We ran r2SCAN+rVV10 on the band of the bend of OH bonded to Si (mixed with the Si-O stretch of OH bonded to Si; the lower in wavenumber of 2 such; 3 modes per cell) at the reacting site after the step Hf-O-H* + TiCl4 → Hf-O-TiCl3* + HCl (earlier: HfCl4 binds at O-H and loses Cl as HCl, then H2O replaces the grafted group's Cl with OH, releasing HCl (three times)) on (101) surface of α-cristobalite SiO2 with 4.9 Q³ silanols/nm² (1.6 nm² cell) (remark: such values missed their lab check in r2SCAN+rVV10; the product may have lower forms) and found that its intensity-weighted ⟨ν̃_harm⟩ is 888 1/cm and its harmonic vibrational frequency upon H-to-D isotopic substitution is 721 1/cm.